{"compound": "(100) 180° DW in polar Pca21-phase HfO2", "system": "tetragonal displacement pattern conserved, polar layers translated by 1/2 unit cell, (εa, εb) = (0%, -1.5%) perpendicular to P", "method": "r2SCAN+rVV10", "mean bond length of Hf (inside a domain) [Å]": 2.137, "mean bond length of Hf (at the wall) [Å]": 2.147, "mean bond length of Hf (at the moving wall's transition state) [Å]": 2.131}